compound	symmetry	theory	result
RbPbMn2I8	P-3	r2SCAN+U+rVV10	states at Fermi level with spin-orbit coupling 0.44 per eV per atom
tetragonal PdPt₉In₂	P4/mmm	r²SCAN	mean Bader charge (Pd) 0.18 e; mean Bader charge (Pt) -0.28 e; mean Bader charge (In) 1.16 e
Sb4O5Cl2	P21/c	r2SCAN+rVV10	elastic constant (C11) 41.8 GPa; elastic constant (C12) 25.8 GPa; elastic constant (C13) 27.3 GPa; elastic constant (C22) 80.4 GPa; elastic constant (C23) 24.7 GPa; elastic constant (C33) 84.7 GPa
tetragonal Ti₄Nb₃	I4/mmm	r²SCAN	mean Bader basin volume (Ti) 14.5 Å³; mean Bader basin volume (Nb) 21.9 Å³